First-principles data

Task: estimate the harmonic transition-state theory on r²SCAN+rVV10//rev-vdW-DF2 result for the reaction Mo(CH2CHCH2)Cp(CO)* → Mo(CH2CHCH2)(CO)* + (Cp)* on Mo(321) (remark: the same calculation in rev-vdW-DF2 missed its lab check on barriers; the saddle is mainly another motion than the bond's breaking).
Answer: log10 of the forward rate constant in s⁻¹ (200 °C) 10.7, log10 of the forward rate constant in s⁻¹ (300 °C) 11.1, log10 of the forward rate constant in s⁻¹ (400 °C) 11.3 and log10 of the backward rate constant in s⁻¹ (300 °C, per site at unit coverages) 4.3

Task: estimate the harmonic transition-state theory on r²SCAN+rVV10//rev-vdW-DF2 result for the dissociation of Ru(C6H6)(chd)* into Ru(C6H6)* and chd* on Ru(10-15) (chd: 1,3-cyclohexadiene) (remark: the same calculation in rev-vdW-DF2 missed its lab check on barriers; the barrier may be too low, as DFT didn't follow the whole path; DFT didn't follow the whole path).
Answer: log10 of the forward rate constant in s⁻¹ (200 °C) 9.0, log10 of the forward rate constant in s⁻¹ (300 °C) 9.7, log10 of the forward rate constant in s⁻¹ (400 °C) 10.2, log10 of the backward rate constant in s⁻¹ (300 °C, per site at unit coverages) -9.3 and log10 of the reaction probability per collision from the gas (300 °C) 0.0